compound, space group, method, result
TiCuAl4, Cmmm, DFT-PBEsol, calculated bandgap 0.00 eV
TiMo3C2N2, "P-3m1, no. 164", DFT-PBEsol, mean atomic volume 10.0 A^3/atom
ordered Sn0.6Ge0.4, "R3m, no. 160", DFT-r2SCAN, formation energy per atom 0.05 eV per atom
HgMgSe2, Pmc21, PET-OMat-S (machine-learned potential), softest optical mode frequency at q = 0 (negative if unstable) 21.52 cm^-1